DFT results

Q: What does DFT-r2SCAN give for ordered MgIn0.75Al0.25 (No. 123)?
A: The minimum Mg–Al interatomic distance is 2.99 Å and the minimum Mg–In interatomic distance is 3.07 Å.

Q: What does DFT-r2SCAN give for YRu2Sb2 (I4/mmm)?
A: The EFG tensor eigenvalue V_zz for Sb is 13.8 ×10²¹ V/m², the EFG asymmetry parameter η at the Sb site is 0.00, the modulus of the antimony nuclear quadrupole coupling e²Qq/h is 181 MHz and the highest-frequency Sb NQR line is 54.4 MHz.